First-principles data

MACE-MPA-0+D3(BJ) (machine-learned potential) predicts that AgO4I (I-42m) has a bulk modulus of 15 GPa.

DFT-PBEsol predicts that Fe2CoPd (P4/mmm, no. 123) (-2.4% uniaxial strain along [001]) has a lattice constant a of 2.721 Å, a lattice constant c of 6.508 Å, a density of 9.550 g/cm³, a mean distance to the nearest neighbour of 2.468 Å, a shortest distance from Fe to its first shell of neighbours of 2.413 Å and a longest distance from Fe to its first shell of neighbours of 2.914 Å.

PET-MAD-S 1.6 (machine-learned potential) predicts that Mo2ZrN3 (P-3m1, no. 164) (+2% biaxial strain in the (0001) plane) has an energy relative to the unstrained cell of 14.45 meV/atom and a mean in-plane stress, positive in tension of 10.46 GPa.

HSE06@PBE predicts that GaAlSe3 (C2/m, no. 12) has a calculated smallest direct gap of 1.084 eV.

DFT-HSE06 predicts that VFeP2S6 (C2, no. 5) (+2% biaxial strain in the (001) plane, other dimensions held) has a net magnetic moment of 0.1 μB/atom.

DFT-PBE predicts that TaV4Mo (F-43m, no. 216) (remark: doubtful) has a density of states within about 0.2 eV of the Fermi level of 0.454 states/eV per atom.

PET-OMat-S (machine-learned potential) predicts that Ta2CoAl (Pmmm) has a volume of 15 Å³/atom.

DFT-PBE predicts that NaSn3 (Pm-3m, no. 221) (+2.4% uniaxial strain along [001]) has a density of states within about 0.2 eV of the Fermi level of 0.435 states/eV per atom.